Relaxed structures from a DFT study of SiH2I2 adsorbed on Si-terminated Mo3Si(110) precovered with 8.9 Si per nm²

They can include metastable forms and reference structures, such as a clean host or a free molecule. Learned potentials proposed many of the starting structures, and made any amorphous part.

A slab (H2I2Mo48Si37), relaxed in rev-vdW-DF2 with the first 32 atoms held:
89
Lattice="11.9807 0 0 -3.9936 11.2955 0 0 0 25" pbc="T T F"
Si 5.99 0 6
Si 9.984 1.412 6
Si 1.997 2.824 6
Si 5.99 4.236 6
Si -1.997 5.648 6
Si 1.997 7.06 6
Si 5.99 8.472 6
Si -1.997 9.884 6
Mo 0.499 0.706 6.865
Mo 3.494 0.706 6.865
Mo -0.499 3.53 6.865
Mo 8.486 3.53 6.865
Mo 4.493 6.354 6.865
Mo 7.488 6.354 6.865
Mo 0.499 9.178 6.865
Mo 3.494 9.178 6.865
Mo 7.987 0.706 7.729
Mo 5.99 2.118 7.729
Mo 3.994 3.53 7.729
Mo 1.997 4.942 7.729
Mo 0 6.354 7.729
Mo -1.997 7.766 7.729
Mo 7.987 9.178 7.729
Mo 5.99 10.589 7.729
Mo 1.498 2.118 8.594
Mo 10.483 2.118 8.594
Mo 6.489 4.942 8.594
Mo 9.485 4.942 8.594
Mo 2.496 7.766 8.594
Mo 5.491 7.766 8.594
Mo -1.498 10.589 8.594
Mo 1.498 10.589 8.594
Si 4.001 1.405 9.437
Si 3.989 5.657 9.44
Si 7.982 7.06 9.441
Si 0.002 8.479 9.432
Si 3.991 9.876 9.432
Si -3.99 11.293 9.438
Si 7.997 2.826 9.458
Si -0.01 4.236 9.455
Mo 9.459 0.661 10.318
Mo 6.533 0.751 10.317
Mo 5.469 3.477 10.291
Mo 2.52 3.586 10.287
Mo 1.455 6.31 10.317
Mo -1.472 6.399 10.318
Mo -2.536 9.137 10.317
Mo 6.528 9.217 10.315
Mo 2.018 0.737 11.114
Mo 0.001 2.111 11.136
Mo 7.986 4.948 11.145
Mo 5.97 6.325 11.13
Mo 3.993 7.754 11.148
Mo -0.002 10.603 11.145
Mo 9.984 3.53 11.177
Mo 1.995 9.177 11.165
Mo 4.476 2.048 12.069
Mo 7.624 2.176 12.139
Mo 0.363 4.879 12.133
Mo 3.508 5.012 12.07
Mo 8.422 7.642 12.112
Mo -0.428 7.907 12.079
Mo 4.422 10.447 12.077
Mo 7.553 10.713 12.111
Si 2.083 2.949 12.732
Si 5.901 4.109 12.741
Si 6.072 0.124 12.773
Si 9.967 1.334 12.789
Si -1.976 5.728 12.791
Si 1.912 6.931 12.778
Si 6.082 8.557 12.773
Si -2.085 9.803 12.771
Si 3.323 0.446 13.643
Si 0.882 0.931 13.627
Si 7.109 6.117 13.634
Si 4.659 6.622 13.646
Si -0.458 3.056 13.682
Si 8.461 3.995 13.684
Si 3.241 8.816 13.652
Si 0.733 9.551 13.655
Si 8.051 0.679 14.296
Si -0.056 6.362 14.297
Si -2.075 7.804 14.295
Si 6.082 10.553 14.289
I 2.55 3.396 16.562
H -0.49 2.317 16.892
I -2.769 10.862 17.05
Si 0.807 1.948 17.519
H 0.799 2.137 18.992

A slab (H2I2Mo48Si37), relaxed in rev-vdW-DF2 with the first 32 atoms held:
89
Lattice="11.9807 0 0 -3.9936 11.2955 0 0 0 25" pbc="T T F"
Si 5.99 0 6
Si 9.984 1.412 6
Si 1.997 2.824 6
Si 5.99 4.236 6
Si -1.997 5.648 6
Si 1.997 7.06 6
Si 5.99 8.472 6
Si -1.997 9.884 6
Mo 0.499 0.706 6.865
Mo 3.494 0.706 6.865
Mo -0.499 3.53 6.865
Mo 8.486 3.53 6.865
Mo 4.493 6.354 6.865
Mo 7.488 6.354 6.865
Mo 0.499 9.178 6.865
Mo 3.494 9.178 6.865
Mo 7.987 0.706 7.729
Mo 5.99 2.118 7.729
Mo 3.994 3.53 7.729
Mo 1.997 4.942 7.729
Mo 0 6.354 7.729
Mo -1.997 7.766 7.729
Mo 7.987 9.178 7.729
Mo 5.99 10.589 7.729
Mo 1.498 2.118 8.594
Mo 10.483 2.118 8.594
Mo 6.489 4.942 8.594
Mo 9.485 4.942 8.594
Mo 2.496 7.766 8.594
Mo 5.491 7.766 8.594
Mo -1.498 10.589 8.594
Mo 1.498 10.589 8.594
Si 0.005 -0.001 9.439
Si 3.999 1.404 9.439
Si 3.989 5.656 9.44
Si 7.981 7.06 9.441
Si 0.002 8.479 9.431
Si 3.992 9.876 9.432
Si 7.997 2.826 9.456
Si -0.011 4.235 9.454
Mo 9.458 0.661 10.317
Mo 6.534 0.751 10.316
Mo 5.468 3.475 10.291
Mo 2.518 3.585 10.29
Mo 1.456 6.31 10.314
Mo -1.473 6.399 10.316
Mo -2.536 9.136 10.316
Mo 6.529 9.219 10.317
Mo 2.017 0.735 11.125
Mo 0 2.111 11.14
Mo 7.986 4.949 11.143
Mo 5.97 6.325 11.128
Mo 3.995 7.754 11.147
Mo -0.002 10.601 11.142
Mo 9.983 3.529 11.175
Mo 1.997 9.177 11.165
Mo 4.474 2.051 12.072
Mo 7.624 2.177 12.138
Mo 0.36 4.882 12.125
Mo 3.51 5.012 12.07
Mo 8.422 7.641 12.115
Mo -0.427 7.908 12.075
Mo 4.424 10.448 12.079
Mo 7.556 10.713 12.112
Si 2.081 2.955 12.741
Si 5.902 4.109 12.742
Si 6.071 0.126 12.77
Si 9.974 1.337 12.787
Si -1.979 5.726 12.788
Si 1.915 6.93 12.775
Si 6.082 8.557 12.773
Si -2.087 9.796 12.77
Si 3.331 0.428 13.638
Si 0.883 0.947 13.632
Si 7.106 6.116 13.636
Si 4.661 6.62 13.648
Si -0.463 3.074 13.69
Si 8.457 3.996 13.687
Si 3.247 8.813 13.654
Si 0.746 9.545 13.652
Si 8.062 0.688 14.284
Si -0.052 6.374 14.283
Si -2.076 7.798 14.294
Si 6.086 10.558 14.294
I 5.481 2.011 16.534
I 2.159 4.406 16.515
H 2.36 1.187 16.832
Si 3.175 2.322 17.345
H 3.195 2.361 18.83

A slab (H2I2Mo48Si37), relaxed in rev-vdW-DF2 with the first 32 atoms held:
89
Lattice="11.9807 0 0 -3.9936 11.2955 0 0 0 25" pbc="T T F"
Si 5.99 0 6
Si 9.984 1.412 6
Si 1.997 2.824 6
Si 5.99 4.236 6
Si -1.997 5.648 6
Si 1.997 7.06 6
Si 5.99 8.472 6
Si -1.997 9.884 6
Mo 0.499 0.706 6.865
Mo 3.494 0.706 6.865
Mo -0.499 3.53 6.865
Mo 8.486 3.53 6.865
Mo 4.493 6.354 6.865
Mo 7.488 6.354 6.865
Mo 0.499 9.178 6.865
Mo 3.494 9.178 6.865
Mo 7.987 0.706 7.729
Mo 5.99 2.118 7.729
Mo 3.994 3.53 7.729
Mo 1.997 4.942 7.729
Mo 0 6.354 7.729
Mo -1.997 7.766 7.729
Mo 7.987 9.178 7.729
Mo 5.99 10.589 7.729
Mo 1.498 2.118 8.594
Mo 10.483 2.118 8.594
Mo 6.489 4.942 8.594
Mo 9.485 4.942 8.594
Mo 2.496 7.766 8.594
Mo 5.491 7.766 8.594
Mo -1.498 10.589 8.594
Mo 1.498 10.589 8.594
Si 0.006 -0.001 9.441
Si 3.998 1.405 9.439
Si 3.99 5.656 9.44
Si 7.982 7.062 9.443
Si 0.002 8.48 9.43
Si 3.991 9.876 9.43
Si 7.997 2.826 9.455
Si -0.01 4.233 9.456
Mo 9.459 0.661 10.315
Mo 6.531 0.752 10.313
Mo 5.468 3.477 10.291
Mo 2.519 3.583 10.29
Mo 1.456 6.308 10.314
Mo -1.472 6.399 10.315
Mo -2.536 9.135 10.318
Mo 6.529 9.22 10.316
Mo 2.016 0.736 11.127
Mo 0 2.11 11.145
Mo 7.987 4.951 11.142
Mo 5.971 6.326 11.129
Mo 3.994 7.754 11.145
Mo 0 10.603 11.143
Mo 9.983 3.53 11.175
Mo 1.997 9.178 11.163
Mo 4.476 2.048 12.073
Mo 7.619 2.18 12.129
Mo 0.37 4.878 12.132
Mo 3.511 5.013 12.072
Mo 8.424 7.643 12.129
Mo -0.422 7.906 12.069
Mo 4.417 10.451 12.074
Mo 7.55 10.714 12.12
Si 2.084 2.947 12.741
Si 5.902 4.109 12.743
Si 6.069 0.126 12.771
Si 9.958 1.337 12.784
Si -1.969 5.721 12.784
Si 1.917 6.935 12.773
Si 6.073 8.556 12.764
Si -2.082 9.805 12.764
Si 3.326 0.435 13.645
Si 0.875 0.943 13.644
Si 7.118 6.093 13.637
Si 4.667 6.622 13.646
Si -0.484 3.07 13.683
Si 8.482 3.982 13.68
Si 3.248 8.818 13.653
Si 0.743 9.541 13.653
Si 8.028 0.703 14.293
Si -0.038 6.356 14.298
Si -2.039 7.775 14.269
Si 6.053 10.58 14.283
H 6.974 8.195 15.652
Si 7.47 8.334 17.047
I -2.971 10.254 17.129
I 8.565 6.216 17.646
H 6.371 8.593 18.014

A slab (H2I2Mo48Si37), relaxed in rev-vdW-DF2 with the first 32 atoms held:
89
Lattice="11.9807 0 0 -3.9936 11.2955 0 0 0 25" pbc="T T F"
Si 5.99 0 6
Si 9.984 1.412 6
Si 1.997 2.824 6
Si 5.99 4.236 6
Si -1.997 5.648 6
Si 1.997 7.06 6
Si 5.99 8.472 6
Si -1.997 9.884 6
Mo 0.499 0.706 6.865
Mo 3.494 0.706 6.865
Mo -0.499 3.53 6.865
Mo 8.486 3.53 6.865
Mo 4.493 6.354 6.865
Mo 7.488 6.354 6.865
Mo 0.499 9.178 6.865
Mo 3.494 9.178 6.865
Mo 7.987 0.706 7.729
Mo 5.99 2.118 7.729
Mo 3.994 3.53 7.729
Mo 1.997 4.942 7.729
Mo 0 6.354 7.729
Mo -1.997 7.766 7.729
Mo 7.987 9.178 7.729
Mo 5.99 10.589 7.729
Mo 1.498 2.118 8.594
Mo 10.483 2.118 8.594
Mo 6.489 4.942 8.594
Mo 9.485 4.942 8.594
Mo 2.496 7.766 8.594
Mo 5.491 7.766 8.594
Mo -1.498 10.589 8.594
Mo 1.498 10.589 8.594
Si 0.005 -0.001 9.44
Si 3.998 1.404 9.44
Si 3.988 5.655 9.44
Si 7.982 7.061 9.438
Si 0.002 8.48 9.431
Si 3.991 9.876 9.432
Si 7.997 2.825 9.455
Si -0.01 4.234 9.455
Mo 9.459 0.66 10.317
Mo 6.532 0.75 10.317
Mo 5.469 3.475 10.291
Mo 2.519 3.584 10.291
Mo 1.455 6.309 10.315
Mo -1.472 6.4 10.315
Mo -2.535 9.137 10.315
Mo 6.53 9.219 10.316
Mo 2.016 0.734 11.127
Mo -0.001 2.109 11.141
Mo 7.986 4.949 11.138
Mo 5.97 6.324 11.124
Mo 3.995 7.753 11.146
Mo -0.001 10.601 11.146
Mo 9.983 3.529 11.175
Mo 1.997 9.177 11.166
Mo 4.476 2.05 12.073
Mo 7.626 2.178 12.133
Mo 0.361 4.881 12.125
Mo 3.511 5.012 12.072
Mo 8.421 7.641 12.11
Mo -0.427 7.907 12.077
Mo 4.423 10.448 12.076
Mo 7.553 10.712 12.114
Si 2.081 2.954 12.742
Si 5.903 4.108 12.742
Si 6.074 0.129 12.777
Si 9.968 1.335 12.789
Si -1.98 5.725 12.786
Si 1.915 6.929 12.775
Si 6.08 8.556 12.77
Si -2.089 9.794 12.771
Si 3.326 0.433 13.637
Si 0.881 0.944 13.636
Si 7.109 6.116 13.631
Si -0.464 3.071 13.688
Si 8.457 3.993 13.683
Si 4.667 6.618 13.651
Si 3.251 8.81 13.652
Si 0.746 9.544 13.652
Si 8.043 0.696 14.293
Si -0.058 6.37 14.286
Si -2.084 7.796 14.292
Si 6.068 10.559 14.292
H 3.649 1.598 16.233
I 2.246 4.516 16.503
I 6.185 3.543 16.778
Si 3.875 2.777 17.116
H 3.702 2.438 18.552

A slab (H2I2Mo48Si37), relaxed in rev-vdW-DF2 with the first 32 atoms held:
89
Lattice="11.9807 0 0 -3.9936 11.2955 0 0 0 25" pbc="T T F"
Si 5.99 0 6
Si 9.984 1.412 6
Si 1.997 2.824 6
Si 5.99 4.236 6
Si -1.997 5.648 6
Si 1.997 7.06 6
Si 5.99 8.472 6
Si -1.997 9.884 6
Mo 0.499 0.706 6.865
Mo 3.494 0.706 6.865
Mo -0.499 3.53 6.865
Mo 8.486 3.53 6.865
Mo 4.493 6.354 6.865
Mo 7.488 6.354 6.865
Mo 0.499 9.178 6.865
Mo 3.494 9.178 6.865
Mo 7.987 0.706 7.729
Mo 5.99 2.118 7.729
Mo 3.994 3.53 7.729
Mo 1.997 4.942 7.729
Mo 0 6.354 7.729
Mo -1.997 7.766 7.729
Mo 7.987 9.178 7.729
Mo 5.99 10.589 7.729
Mo 1.498 2.118 8.594
Mo 10.483 2.118 8.594
Mo 6.489 4.942 8.594
Mo 9.485 4.942 8.594
Mo 2.496 7.766 8.594
Mo 5.491 7.766 8.594
Mo -1.498 10.589 8.594
Mo 1.498 10.589 8.594
Si 0.006 0 9.441
Si 3.998 1.403 9.44
Si 3.989 5.655 9.438
Si 7.982 7.062 9.441
Si 0.002 8.48 9.431
Si 3.992 9.877 9.432
Si 7.998 2.825 9.455
Si -0.01 4.234 9.457
Mo 9.457 0.661 10.316
Mo 6.532 0.75 10.315
Mo 5.467 3.476 10.29
Mo 2.519 3.584 10.291
Mo 1.455 6.309 10.315
Mo -1.471 6.399 10.317
Mo -2.535 9.136 10.317
Mo 6.529 9.219 10.317
Mo 2.017 0.735 11.13
Mo 0 2.111 11.146
Mo 7.986 4.949 11.136
Mo 5.971 6.325 11.125
Mo 3.994 7.753 11.137
Mo 0 10.602 11.147
Mo 9.983 3.532 11.177
Mo 1.998 9.176 11.162
Mo 4.477 2.049 12.073
Mo 7.618 2.179 12.132
Mo 0.367 4.884 12.135
Mo 3.51 5.015 12.071
Mo 8.422 7.642 12.117
Mo -0.425 7.91 12.075
Mo 4.422 10.448 12.083
Mo 7.553 10.714 12.114
Si 2.086 2.953 12.742
Si 5.903 4.112 12.741
Si 6.072 0.126 12.772
Si 9.959 1.338 12.782
Si -1.974 5.731 12.788
Si 1.919 6.937 12.773
Si 6.077 8.553 12.769
Si -2.085 9.801 12.771
Si 3.322 0.439 13.645
Si 0.87 0.958 13.635
Si 7.118 6.099 13.628
Si 4.669 6.621 13.643
Si 3.243 8.818 13.649
Si -0.493 3.078 13.681
Si 8.484 3.985 13.676
Si 0.753 9.539 13.652
Si 8.039 0.704 14.302
Si -0.049 6.375 14.295
Si -2.065 7.807 14.29
Si 6.07 10.595 14.284
H 7.225 8.265 15.596
Si 6.931 8.004 17.029
I 4.505 8.27 17.355
I 7.685 5.72 17.534
H 7.629 8.952 17.936
